Simulation summary

formula & space group & case & theory & v$_{median}$ of heat carriers along the axis of largest κ [km s⁻¹] & median heat-carrier lifetime in the most thermally conductive direction [ps] \\
\hline
PdGeSeS2 & C2/m & at 300 K & r²SCAN+rVV10 & 2.3 & 18 \\
BiMn$_3$(BO$_3$)$_4$ & C2, monoclinic & T/K = 600 & r²SCAN+U & 2.1 & 1.6 \\